First-principles data

ZnPSeS2 in C2/m, nanosheet, number of layers: 2 by GW (G0W0 from r²SCAN) => calculated band gap E_g 3.6 eV
Mn4AlSnC2 in P-6m2 by hybrid DFT (HSE06) (remark: not the ground state) => calculated band gap E_g 0.0 eV